{"formula": "B1 CdSe", "xc": "SCAN", "remark": "doubtful", "D(E) averaged from about 0.2 eV below to about 0.2 eV above EF [states/eV per atom]": 0.085}
{"formula": "TiRuNiPt", "sg": "P4mm, no. 99", "xc": "GGA-PBEsol", "D(E) averaged from about 0.2 eV below to about 0.2 eV above EF [states/eV per atom]": 1.076, "average Fermi velocity [10⁵ m/s]": 2.115}
{"formula": "TiHfCN", "sg": "R3m, no. 160", "xc": "revTPSS", "D(E) averaged from about 0.2 eV below to about 0.2 eV above EF [states/eV per atom]": 0.296, "average Fermi velocity [10⁵ m/s]": 6.750}
{"formula": "NbTiN2", "sg": "P-6m2", "case": "on the lattice of HfTiN2", "xc": "rSCAN", "D(E) averaged from about 0.2 eV below to about 0.2 eV above EF [states/eV per atom]": 0.537, "average Fermi velocity [10⁵ m/s]": 3.540}